{"formula": "Ni5IrGa2", "sg": "Pbam", "xc": "r2SCAN, from the Fermi surface", "mean free-carrier plasma frequency ω_pl [eV]": 3.49}
{"formula": "In5As3Se3", "sg": "Pmm2", "xc": "HSE", "calculated min. direct gap [eV]": 0.84, "calculated energy gap including spin-orbit interaction [eV]": 0.82}
{"formula": "Mn3Fe", "sg": "P1", "xc": "r²SCAN", "formation energy [eV/atom]": 0.10}
{"formula": "BaZn3ScGaO7", "sg": "P6_3mc", "xc": "HSE", "calculated min. direct gap [eV]": 4.15}
{"formula": "Hf6Zr30C36O", "sg": "Pm", "case": "spin-restricted", "xc": "r²SCAN", "mean atomic volume [Å^3/atom]": 12.9}
{"formula": "ScNi2Ge3(001) surface", "sg": "I4/mmm", "case": "spin-restricted", "xc": "r²SCAN", "E_vac − E_F [eV]": 4.94}
{"formula": "Pd2CuGa6", "sg": "P-3m1", "xc": "r²SCAN", "mean atomic volume [Å^3/atom]": 16.8}
{"formula": "SrMg3Ga2", "sg": "C2/m", "xc": "r²SCAN", "crystallographic density D_x [g/cm3]": 3.45, "energy above the convex hull of competing phases [meV/atom]": 15, "cohesive energy of the solid [eV/atom]": 2.41, "total DOS at the Fermi energy [per eV per atom]": 0.34}
{"formula": "BaSiN2", "sg": "Cmce", "xc": "r²SCAN", "splitting between the lowest and next conduction bands at the conduction band minimum [eV]": 0.36, "minimum VB1–VB2 splitting over states near the VBM [eV]": 0.19, "hole effective mass in the lightest direction [m₀]": 0.67, "highest hole effective mass in any crystal direction [m₀]": 5.56, "abs(E_v↑ − E_v↓) [eV]": 0.00, "energy separation to the next band at the valence band maximum [eV]": 0.38}
{"formula": "Eu3Pt13B2", "sg": "P6/mmm", "xc": "r2SCAN+rVV10", "crystallographic density D_x [g/cm3]": 16.42, "energy above the convex hull of competing phases [meV/atom]": 14, "cohesive energy of the solid [eV/atom]": 6.22, "total DOS at the Fermi energy [per eV per atom]": 1.18}
{"formula": "Bi2TeS5", "sg": "Pbam", "xc": "HSE06 with spin-orbit coupling", "difference between the direct and fundamental band gaps (HSE06+SOC) [eV]": 0.50, "spin–orbit lowering of the HSE06 gap E_g [eV]": 0.17}
{"formula": "Er6MnBi2", "sg": "P-62m", "xc": "r2SCAN+rVV10", "crystallographic density D_x [g/cm3]": 9.99, "total DOS at the Fermi energy [per eV per atom]": 0.38}
{"formula": "Na3AgIn2", "sg": "Fd-3m", "case": "neutral In vacancy", "xc": "r²SCAN", "vacancy-induced Δμ_tot [μB]": 0.22}
{"formula": "YFe2B2", "sg": "I4/mmm", "case": "(001) surface", "xc": "RPBE", "DFT (RPBE) adsorption energy for N* [eV]": -0.72}
{"formula": "LiH9C5O2", "sg": "P2_1/c", "xc": "r2SCAN+rVV10", "formation energy [eV/atom]": -0.56}
{"formula": "Gd3InO6", "sg": "Ia-3", "xc": "r2SCAN+rVV10", "mean surface energy of the equilibrium morphology [J m⁻²]": 1.09, "Wulff area ratio A_{hkl}/A_total for the dominant form [%]": 100, "flatness of the crystal's equilibrium form": 1, "Wulff shape elongation": 1, "formation energy E_f of 5 nm NPs [eV/atom]": -3.120}
{"formula": "Ti6MoRh5", "sg": "Cmmm", "case": "(132) surface", "xc": "r²SCAN", "E_vac − E_F [eV]": 4.43}
{"formula": "Y3Si4", "sg": "Immm", "xc": "r²SCAN", "net magnetization [μB/atom]": 0.00}
{"formula": "Sr2AuSb", "sg": "Fm-3m", "xc": "HSE", "calculated band gap [eV]": 0.85}
{"formula": "BaNi4O8", "sg": "P-1", "xc": "r2SCAN+U", "mean atomic volume [Å^3/atom]": 13.4}
{"formula": "Chevrel-phase Mo3Te4", "xc": "GGA-PBEsol", "formation energy [eV/atom]": -0.26}
{"formula": "ordered SrGa1.5Al0.5", "sg": "P-6m2", "xc": "r²SCAN", "bulk elastic modulus [GPa]": 46}
{"formula": "LaAu7Al5", "sg": "Imm2", "xc": "r²SCAN", "mean atomic volume [Å^3/atom]": 17.9}
{"formula": "Ca3AlTi2Si3O14F", "sg": "P-1", "xc": "r²SCAN", "ε_STH − ε_VBM [eV]": 2.53, "self-trapping energy of the hole polaron [eV]": 1.06}
{"formula": "TaON", "sg": "C2/m", "case": "Li interstitial", "xc": "a hydrogen-like model (on r2SCAN's band mass)", "remark": "a hydrogen-like estimate", "donor energy level below the bottom of the conduction band [eV]": 0.01, "depth of the defect's deepest level from the nearer band edge [eV]": 0.01}
{"formula": "Sc3AgS", "sg": "Pnma", "case": "neutral Ag vacancy, at the Ag-rich extreme", "xc": "r²SCAN", "defect formation enthalpy ΔH_f [eV]": 1.32}
{"formula": "Sc2Zr2Co2In5(001) surface", "sg": "P2/m", "case": "slab: large", "xc": "r²SCAN", "N adsorption energy (r2SCAN) [eV]": -1.26}
{"formula": "HfPt5Si", "sg": "P4/mmm", "xc": "r²SCAN", "net magnetization [μB/atom]": 0.00}
{"formula": "Pd5Te2", "sg": "C2/m", "xc": "r²SCAN", "formation energy [eV/atom]": -0.27}
{"formula": "Cr3GaC2", "sg": "P63/mmc", "xc": "GGA-PBEsol", "maximum local magnetic moment [μB]": 0.63, "spontaneous magnetization [T]": 0.29, "Fermi-level spin polarization magnitude [%]": 7, "magnetic energy difference ΔE = E_other − E_FM (lowest-energy other order) [meV per magnetic atom]": 5}
{"formula": "lisiguangite (BiCuPtS3)", "xc": "r²SCAN", "net magnetization [μB/atom]": 0.00}
{"formula": "BaZrTe3", "sg": "Pnma", "xc": "r2SCAN+rVV10", "formation energy [eV/atom]": -1.48}